First-principles data

| compound | case | theory | remark | energy required to break the bond at T = 0 K [eV] |
|---|---|---|---|---|
| the gas-phase dissociation AlCpH → AlCp + H | - | B2GP-PLYP-D3(BJ)//ωB97X-D3(BJ) | not checked against measurements | 1.11 |
| the gas-phase dissociation InCl(NH2)2 → InCl(NH2) + NH2 | - | r2SCAN-D4//ωB97X-D3(BJ) | not checked against measurements | 2.72 |
| gas-phase dissociation InMe(tBu) → InMe + tBu | - | PBE0-D3(BJ)//ωB97X-D3(BJ) | not checked against measurements | 0.61 |
| the gas-phase dissociation LaI3 → LaI2 + I | - | CCSD(T)//ωB97X-D3(BJ) | not checked against measurements | 3.85 |
| dissociation of gaseous HfCl4(OH2) into HfCl4 and H2O | - | B2GP-PLYP-D3(BJ)//ωB97X-D3(BJ) | not checked against measurements | 0.64 |
| gas-phase dissociation GeMe3(acac) → GeMe3 + acac | acac: acetylacetonato | PBE0-D3(BJ)//ωB97X-D3(BJ) | not checked against measurements | 3.21 |
| dissociation of gaseous (CF3CO)2O into CF3C(O)OCO and CF3 | parent molecule: trifluoroacetic anhydride | B2GP-PLYP-D3(BJ)//ωB97X-D3(BJ) | not checked against measurements | 3.65 |
| vapor-phase elimination of atomic Cl from InClI2 to give InI2 | - | B2GP-PLYP-D3(BJ)//ωB97X-D3(BJ) | not checked against measurements | 3.52 |
| the gas-phase dissociation ZrH2Cl2 → ZrH2Cl + Cl | - | CCSD(T)//ωB97X-D3(BJ) | not checked against measurements; a structure keeps a stray imaginary mode | 5.22 |
| gas-phase dissociation InMe3(NHMe2) → InMe3 + HNMe2 | - | PBE0-D3(BJ)//ωB97X-D3(BJ) | not checked against measurements | 0.76 |
| gas-phase dissociation InCl2(dmae) → InCl(dmae) + Cl | dmae: 2-dimethylaminoethoxo | ωB97M-V//ωB97X-D3(BJ) | not checked against measurements | 4.08 |
| vapor-phase elimination of atomic Cl from WHCl3 to give WHCl2 | - | r2SCAN-D4//ωB97X-D3(BJ) | not checked against measurements | 4.44 |
| gas-phase dissociation MoO2Cl2(NMe3) → MoO2Cl2 + NMe3 | - | B2GP-PLYP-D3(BJ)//ωB97X-D3(BJ) | not checked against measurements | 1.00 |
| vapor-phase elimination of atomic Cl from WFCl4 to give WFCl3 | - | B2GP-PLYP-D3(BJ)//ωB97X-D3(BJ) | not checked against measurements | 3.15 |
| gas-phase dissociation iPr → C3H6 + H | parent molecule: isopropyl radical | r2SCAN-D4//ωB97X-D3(BJ) | not checked against measurements | 1.76 |
| vapor-phase elimination of atomic F from C2F3Cl to give CFClCF | parent molecule: chlorotrifluoroethylene | ωB97M-V//ωB97X-D3(BJ) | not checked against measurements | 5.49 |